RPBE//rev-vdW-DF2 predicts that adsorbed CH$_2$C(C)CHC on Ru(0001) (remark: the same calculation in rev-vdW-DF2 missed its lab check) has a reaction energy of formation from gaseous CH$_4$ and gaseous H$_2$ of 6.11 eV.
optB88-vdW//rev-vdW-DF2 gives cyclo[CH(SiI)CHCHCHCH](ads) on CoSi$_2$(111), Si-terminated (remark: the same calculation in rev-vdW-DF2 missed its lab check) a ΔE$_{form}$ (ref. HI(g), SiH$_4$(g), CH$_4$(g), H$_2$(g)) of 3.92 eV.
HSE06 (relaxed in HSE06) gives interstitial fluorine in amorphous indium zinc oxide (In:Zn = 1:3) (site of a three-coordinate fluoride anion at charge -1, F bound to two Zn atoms at 2.04 and 2.36 Å and one In at 2.31 Å, Fermi energy at the conduction band edge, with respect to ½F$_2$) (remark: a learned potential made the glass; not checked against measurements; one site in one model) a formation energy in charge state -1 of -2.90 eV.
HISS gives N on O's site in amorphous In-Ga-Zn oxide (In:Ga:Zn = 1:3:2) (at an O site originally bonded to Ga at 1.87 Å, In at 2.07 Å, In at 2.07 Å, Fermi level at the conduction band minimum, against ½N2 and ½O2) (remark: a learned potential made the glass; not checked against measurements, and a related check on crystals missed; one site in one model) a formation energy in charge state +1 of 7.40 eV and a formation energy in charge state -1 of 3.96 eV.